DFT results

* α-cristobalite SiO$_{2}$(101) at a single-silanol coverage of 4.9 groups/nm², etch step (*NH)SiF2(CH3) + HF(g) + NH3(g) → *NH2 + NH3(g) + SiF3(CH3)(g) (HF breaking the last Si-N back bond, with NH3 as the proton's relay), periodic slab with a lateral area of 1.63 nm²: rev-vdW-DF2//r2SCAN+rVV10 (remark: r2SCAN+rVV10 missed its lab check on barriers; a lower path may exist; a proton is already shared or passed in the adsorbed state) E(TS) − E(adsorbed reactants) 0.64 eV
* clean Si(001)-2×1, reaction PH2C(CH3)3(g) → PHC(CH3)3* + H* (dissociative adsorption) at facing atoms of two dimer rows (bare Si and bare Si), 2.36 nm² cell: HSE06-D3(BJ)//r2SCAN+rVV10 (remark: r2SCAN+rVV10 missed its lab check on barriers; a state with two lone dangling bonds may have a lower, spin-polarized form) surface reaction barrier from the adsorbed reactant, E$_{act}$ 0.71 eV, E$_{TS}$ relative to separated reactants -1.31 eV, activation energy of the reverse reaction 1.00 eV